HfBi2BaO6 (R3), [0001]–[1-100] shear strain: +0.75% by DFT-r2SCAN (remark: doubtful) -> hole mass (harmonic mean over directions) 2.064 m_e
TiPb2SiO6 (P4/mmm) by vdW-DF-C09 -> hole mass (harmonic mean over directions) 0.394 m_e
Al5Sb3Se3 (Pmm2), +2.4% uniaxial strain along [010], other dimensions held by DFT-r2SCAN -> hole mass (harmonic mean over directions) 0.283 m_e, energy relative to the unstrained cell 4.200 meV/atom, uniaxial stress, positive in tension 1.941 GPa
C22H12N2O2S (P-1), under 1 GPa by optB88-vdW (remark: doubtful) -> hole mass (harmonic mean over directions) 6.031 m_e
M'-lutetium tantalate (P2/c), under biaxial strain of -1.5% in the (010) plane by HLE17 -> hole mass (harmonic mean over directions) 2.705 m_e
C6H9BrN2Se2 (C2/c) by PBEsol+D3(BJ) (remark: doubtful) -> hole mass (harmonic mean over directions) 2.976 m_e
pyrite-type GeN2, [111] axis strained by -3%, remaining dimensions unchanged by DFT-r2SCAN (remark: doubtful) -> hole mass (harmonic mean over directions) 0.492 m_e
ilmenite-type magnesium metagermanate by AM05 -> hole mass (harmonic mean over directions) 1.998 m_e